Simulation summary

- (Ga,V)-codoped HfO2 in the non-polar Pbcn phase, with Ga on 9.38% and V on 9.38% of cation sites, σ = 0, single SQS configuration, Hf26Ga3V3O64: HSE06 on r2SCAN+rVV10 geometries (remark: not checked against measurements) highest filled level relative to the polar Pca21 phase's (aligned at the anions) -0.16 eV, lowest empty level relative to the polar Pca21 phase's (aligned at the anions) 0.23 eV
- In-Ga-Zn oxide (amorphous, 3:1:1 metal atomic ratio), O atom (bonded to 3 In; 2.81 Å from the defect) at an O vacancy (charge 0; the missing O was bonded to 2 In and 1 Ga; nearest metals In at 1.6 Å, Ga at 1.7 Å, In at 2.2 Å, In at 3.1 Å and Zn at 3.5 Å): LAK on r2SCAN geometries (remark: such values missed their lab check; a learned potential made the glass) quadrupole coupling C_Q of ¹⁷O 5.39 MHz
- alpha-aluminum(III) oxide (space group R-3c), complex of aluminum-site calcium and aluminum-site gallium (CaAl–GaAl), charge 0, spin 1/2, about C1 symmetry, nucleus: Ca with 6 O at 2.08 to 2.32 Å, part of the defect, 4.13 Å from the atom with the most spin: HSE06 (remark: the isotropic part lacks core polarization) isotropic ⁴³Ca hyperfine coupling a -8.68 MHz, axial ⁴³Ca hyperfine coupling b (A∥ = a + 2b) -2.98 MHz
- Sc,P co-doped antipolar orthorhombic Pbca Hf0.5Zr0.5O2 with 6.25% Sc and 6.25% P on the cation sites, σ = 0, single SQS configuration, Hf14Zr14Sc2P2O64: HSE06 on r2SCAN+rVV10 geometries (remark: not checked against measurements) theoretical band gap (counting any defect levels) 5.1 eV
- bilayer of a-ZrO2 on top of a-Al2O3, O atom (bonded to 3 Zr at 2.02 to 2.25 Å; 4.0 Å from the defect's centre; 4.8 Å into the amorphous ZrO2 from the interface) at interstitial H (charge -1; 2.0 Å into the amorphous ZrO2 from the interface) in a stack: PBEsol ΔSCF on HSE06 geometries (remark: atoms' shifts narrowly missed their lab check; one small model of the interface) core-level O 1s binding-energy shift (relative to the mean line inside the amorphous ZrO2 without the defect) -0.25 eV, initial-state part of the O 1s shift (relative to the mean line inside the amorphous ZrO2 without the defect) -0.25 eV, final-state (screening) part of the O 1s shift (relative to the mean line inside the amorphous ZrO2 without the defect) 0.00 eV
- amorphous Hf2Si2O5N2, reaction Si-N + HBr → Si-Br + H-N of one molecule with one Si-N bond, at one 1.78 Å bond picked for a low transition state, with the attacked Si bonded to 2 O and 2 N, and the leaving N to 1 Si and 3 Hf at angles of 98°, 112° and 136° to the bond: PBE0-D3(BJ) on r2SCAN+rVV10 geometries (remark: the same calculation in r2SCAN+rVV10 missed its lab check on reaction energies; a learned potential made the glass; other bonds change too; the search is unsure in glasses with a metal) reaction energy (from the free gas and the empty glass, negative if favourable) -0.10 eV
- In-Ga-Zn oxide (amorphous, 4:2:3 metal atomic ratio), In atom (bonded to 6 O; 3.75 Å from the defect) at interstitial H (charge +1; as a hydroxyl; nearest metals In at 2.6 Å, In at 2.7 Å, In at 2.8 Å, In at 2.9 Å and Ga at 3.1 Å): r2SCAN (remark: not checked against measurements; a learned potential made the glass; without the cell's charged background, about 0.2 eV higher per unit of positive charge; with the core hole its sign may differ) initial-state In 1s binding-energy shift (relative to its element's mean in the defect-free film) 0.11 eV, initial-state In 1s binding-energy shift (relative to the same atom without the defect) 0.18 eV
- Rh (elemental rhodium) (space group Fm-3m), pair of N atoms occupying interstitial sites, supercell, N_sites = 108: RPBE on rescaled r2SCAN geometries (remark: not checked against measurements) binding energy (of the most stable configuration found, positive if they attract) -0.012 eV
- amorphous In-Zn oxide (In:Zn = 1:1), O atom (bonded to 2 In and 2 Zn at 1.98 to 2.19 Å), defect-free, quenched sample 6: HSE06 on r2SCAN geometries (remark: such values missed their lab check; a learned potential made the glass) quadrupole coupling C_Q of ¹⁷O 2.88 MHz
- reaction Cu(dmap)2(g) + [AlCl3]2(g) + 3 H2(g) → CuAl2(s) + Hdmap(g) + CH3N(CH3)CH2C(CH3)O(g) + 6 HCl(g), Hdmap: 1-dimethylamino-2-propanol, dmap: 1-dimethylamino-2-propoxide: RPBE//rev-vdW-DF2 (remark: this method missed its lab check, putting depositions too far uphill) electronic reaction energy 5.14 eV, reaction free energy with each gas at 1 bar (200 °C) 2.55 eV, reaction free energy with each gas at 1 bar (300 °C) 2.03 eV, reaction free energy with each gas at 1 bar (400 °C) 1.51 eV
- alpha-quartz silicon(IV) oxide (space group P3221), complex of silicon-site boron and silicon-site zirconium (BSi–ZrSi), charge 0, spin 1/2, about C1 symmetry, nucleus: B with 4 O at 1.40 to 1.49 Å, part of the defect, 1.48 Å from the atom with the most spin: PBEsol on HSE06 geometries isotropic ¹¹B hyperfine coupling a -15.9 MHz, axial ¹¹B hyperfine coupling b (A∥ = a + 2b) -2.68 MHz, quadrupole coupling eQVzz/h of ¹¹B 0.92 MHz, net spin on the atom (in its Voronoi cell) -0.009 electrons
- aqueous Al–As oxidation reaction between Br2 and the AlCl2(H2O)–AsH2 molecular cluster model of AlAs, stepwise oxidative pathway, 1 M etchant, 3 added explicit waters: ωB97M-V/SMD//B3LYP-D4 (remark: this method missed its lab check; no saddle was found, so a constrained structure stands in for it; includes the metal's uptake of water; the metal may hold too few waters) electronic energy of the first transition state relative to the separated reactants (As-Br forms and Br-Br breaks) -46.0 kJ/mol
- three-N-backbonded Ga dangling bond plus NH2 near the interface between SiO2 and the polar faces of Al0.25Ga0.75N, in the Al0.25Ga0.75N layer, 0.6 Å from its metal-polar (0001) boundary with SiO2 (interface 1): HSE06 (remark: one site in one model; the passivant also bonds to other atoms; its depth differs with its charge) net spin moment (charge state +2) 0.00 μB
- reaction TiCpCl2* → TiCl2* + (Cp)* on Si/Ti-terminated Ti5Si3(0001): harmonic transition-state theory on r2SCAN+rVV10//rev-vdW-DF2 (remark: the same calculation in rev-vdW-DF2 missed its lab check on barriers; run without spin, with rev-vdW-DF2's change with spin added; the program warned about an electronic state; an adsorbate's ring lies on the surface, and has nearly left its metal) log10 of the forward rate constant in s⁻¹ (200 °C) 5.9, log10 of the forward rate constant in s⁻¹ (300 °C) 7.1, log10 of the forward rate constant in s⁻¹ (400 °C) 7.9
- Ta adatom on a free-standing 1H-MoS2 monolayer with a single top-side S vacancy, biaxially stretched by 2%, adsorbed from below: r2SCAN+rVV10 Bader charge of Ta 1.47 e, Hirshfeld moment of Ta 0.07 μB, net spin moment 1 μB, shortest Ta-Mo distance 2.31 Å, shortest Ta-S distance 2.31 Å
- amorphous indium gallium oxide with an atomic In:Ga ratio of 3:1, O atom (neighbours Ga at 1.88 Å (which has 3 O), In at 2.20 Å (6 O), In at 2.20 Å (5 O), In at 2.26 Å (6 O); 3.41 Å from the defect) at an O vacancy holding one H (charge -1; as H on metal; the missing O was bonded to 3 In and 1 Ga; nearest metals Ga at 1.7 Å, In at 1.9 Å, In at 2.4 Å, In at 2.5 Å and In at 3.6 Å): r2SCAN ΔSCF (remark: not checked against measurements; a learned potential made the glass; it may ionize in a larger cell; metals trap two of the electrons, and in HSE06 such forms are almost never as stable as charge +1; without the cell's charged background, about 0.2 eV higher per unit of positive charge) core-level O 1s binding-energy shift (relative to its element's mean in the defect-free film) 0.04 eV
- amorphous In-Ga-Zn oxide (In:Ga:Zn = 5:1:6), O atom (bonded to 1 In and 2 Ga; 3.66 Å from the defect) at interstitial H (charge +1; as a hydroxyl; nearest metals Zn at 2.4 Å, Zn at 2.4 Å, In at 2.6 Å, Ga at 2.7 Å and In at 2.9 Å): LAK on r2SCAN geometries (remark: such values missed their lab check; a learned potential made the glass) quadrupole coupling C_Q of ¹⁷O 5.11 MHz
- (0001)-oriented InN with a surface that is 2×2 reconstructed with N adatoms and otherwise covered by adsorbed hydrogen, reaction C2H5* + H* → C2H6(g) (recombinative desorption) at an adatom and the nearest rest atom (N-C2H5 and In-H), 1.30 nm² surface cell: HSE06-D3(BJ)//r2SCAN+rVV10 (remark: not checked against measurements; a structure isn't fully relaxed) reaction energy (to the separated products) 2.01 eV, desorption energy of the gaseous product 0.43 eV
- V-doped Si3Ge (P-4m2, 6.25% of Ge sites substituted, 7.5×10²⁰ cm⁻³), ordered alloy, periodically repeated neutral dopants, lattice constants fixed at the undoped r2SCAN values, no SOC: r2SCAN (remark: not checked against measurements) magnetic moment per dopant 1.04 μB, magnetic moment on V 1.23 μB, magnetic moment on V's neighbors -0.13 μB
- bare rutile TiO2(110), ordered monolayer of the carboxylic acid C9H18O2 (R-COOH → RCOO* + H*, R = octyl, H* on a surface anion): optB88-vdW on rev-vdW-DF2 geometries (remark: this kind of calculation missed its lab check; sensitive to the slab's thickness; at one density or more, not every molecule is bonded to the surface; at one density or more, protons moved, so the layer isn't quite the equation's product) packing density with the lowest energy per molecule (out of 2.61, 3.49 and 5.23) 2.61 molecules/nm²
- amorphous indium gallium oxide with an atomic In:Ga ratio of 1:5, O atom (bonded to 3 Ga; 2.95 Å from the defect) at an O vacancy (charge 0; the missing O was bonded to 3 Ga; nearest metals Ga at 1.4 Å, Ga at 1.8 Å, Ga at 2.2 Å, Ga at 3.4 Å and Ga at 3.4 Å): r2SCAN (remark: such values missed their lab check; a learned potential made the glass) quadrupole coupling C_Q of ¹⁷O 4.61 MHz, field-gradient asymmetry η 0.40
- a-InGaZnO4 surface, OH coverage 6.9 nm⁻², reaction O-H* + Ta(NMe2)5 → O-Ta(NMe2)4* + HNMe2 (first ligand exchange), 1.16 nm² surface cell: r2SCAN+rVV10 (remark: this method missed its lab check on barriers; a barrierless path may exist; one patch of a glass that a learned potential made; other bonds change too; the saddle may be that of another motion) overall barrier (largest rise from any state to a later one, desorption included) 0.53 eV
- HCOOH* → CHOH* + O* on Ir(211) at a MeCp precoverage of 1.6 nm⁻², surface cell area 1.82 nm²: r2SCAN+rVV10//rev-vdW-DF2 (remark: the same calculation in rev-vdW-DF2 missed its lab check on clean surfaces' barriers; the clean surface's cell may differ in width) energy of the transition state less that on the clean surface, both relative to the gas -0.04 eV
- AlN(10-10), with one NH2 on each top Al and one H on each top N, recoil ejection of Al(NH2) from the surface, kick along the outward normal to the group Al(NH2) as a whole, which has 3 Al-N bonds to the surface and whose Al lies 2.49 Å below the highest atom, 0.93 nm² cell at 0 K, one trajectory after a recoil of 17.25 eV: r2SCAN molecular dynamics largest displacement in the slab (as the Al(NH2) comes clear) 2.58 Å
- NH2/NH-terminated β-Si3N4(0001) (6.0 NH2 nm⁻², 6.0 NH nm⁻²), loss peak (mostly the antisymmetric N-H stretch of weakly hydrogen-bonded NH2 bonded to Si) in the infrared difference spectrum (after less before, reacting groups only, field normal to the surface, 20 cm-1 line width) of the step N-H* + SiCl4 → N-SiCl3* + HCl, cell area 1.5 nm²: r2SCAN+rVV10 (remark: not checked against measurements; the product may have lower forms) infrared intensity lost (per cell, as that of one line of the same height) 3.7 km/mol
- ordered Mg0.125Zn0.875Se (space group F-43m), zinc-site arsenic (AsZn), ordered compound, not a random alloy, Wyckoff site 4b, 4 × Se at d_avg = 2.47 Å: r2SCAN distance from the As atom to its nearest neighbour, Se (charge +2) 2.50 Å, displacement of the As atom from the lattice site (charge +2) 0.01 Å, distance from the As atom to its nearest neighbour, Zn (charge -1) 2.45 Å, displacement of the As atom from the lattice site (charge -1) 0.82 Å
- P on Si's site with added H near the interface of HfO2/SiO2 on Si(001), 3.1 Å into the Si from interface 1, the upper (001) face of Si against SiO2: r2SCAN (remark: one site in one model; shallow levels aren't counted; the passivant doesn't stay bonded at the defect) stable charge across the gap of Si 0.00 e
- amorphous In-Ga-Zn oxide (In:Ga:Zn = 2:1:3), In atom (bonded to 6 O at 2.09 to 2.39 Å), defect-free, quenched sample 5: r2SCAN (remark: such values missed their lab check, which had only other elements; a learned potential made the glass) quadrupole coupling C_Q of ¹¹⁵In -184 MHz, field-gradient asymmetry η 0.84
- Si (elemental silicon) (space group Fd-3m), W dopant at an Si lattice site, 1/2⟨110⟩{001} Lomer edge dislocation,, Burgers vector 1/2⟨110⟩, line along ⟨110⟩, glide plane (001), core structure: 5/7 ring, one defect per 15.4 Å of line: HSE06 on r2SCAN geometries (remark: not checked against measurements; the crystal between the cell's cores is strongly sheared) most stable charge state (at the core, Fermi level at mid-gap) 0.00 e, most stable charge state (in the bulk, Fermi level at mid-gap) 0.00 e, transition level above the bulk valence band (+1/0, at the core) 0.30 eV, transition level above the bulk valence band (0/-1, at the core) 0.84 eV, transition level above the bulk valence band (0/-1, in the bulk) 1.11 eV
- single W adatom on Ru-substituted Ta(110) (Ru in 1/4 of the top layer): transition-state theory on PBEsol with r2SCAN+rVV10's prefactor (remark: not checked against measurements; the added element's arrangement is assumed) rate per path of hopping in the easiest direction (25 °C) 3.7e-17 s⁻¹, rate per path of hopping in the easiest direction (100 °C) 2.5e-11 s⁻¹, rate per path of hopping in the easiest direction (250 °C) 0.00011 s⁻¹, rate per path of hopping in the easiest direction (400 °C) 0.53 s⁻¹
- atomic Cl on PtSi(011), Si termination, axis convention b < a < c, precovered by 15.8 Si per nm², surface cell area 1.58 nm²: RPBE//rev-vdW-DF2 (remark: the same calculation in rev-vdW-DF2 missed its lab check on clean surfaces; the surface itself rearranges; the layer rearranges into a lower form than its reference; the search may have missed a lower arrangement of the layer) adsorption energy (negative if bound) -3.40 eV, change in adsorption energy from the clean surface (positive if weaker) 0.08 eV
- regular Al-O bond near the interface of amorphous Al2O3 on monolayer MoS2, 2.1 Å into the amorphous Al2O3 from interface 1, total charge 0, reaction: Al-O + H2 → Al-H + H-O: HSE06+D3(BJ) (remark: one path at one site in one model; may include a change elsewhere in the stack; the end differs between HSE06 and r2SCAN; not checked against measurements) energy of the final state relative to the neutral site alone and H2 in the gas 0.94 eV